DFT results

Q: What does HISS give for a Si vacancy near the interface of pseudomorphic Si0.5Ge0.5 on Si(001) (0.7 Å into the Si0.5Ge0.5 from interface 1, at a site bonded to 2 Ge + 2 Si) (remark: one site in one model; shallow levels aren't counted)?
A: The stable charge state q at EF = EV (Si0.5Ge0.5) is 0.00 e and the charge state with the lowest formation energy for EF at the CBM of Si0.5Ge0.5 is -2 e.

Q: What does r²SCAN give for interstitial H near the SiO2/Si0.5Ge0.5(001) interface, with Si0.5Ge0.5 strained to match Si (1.8 Å from interface 1 in a-SiO2, bonded to 1 Si for q = +1 and to 1 Si for q = -1) (remark: one site in one model; shallow levels aren't counted)?
A: The stable charge state q at EF = EV (Si0.5Ge0.5) is 0.00 e and the charge state with the lowest formation energy for EF at the CBM of Si0.5Ge0.5 is -1 e.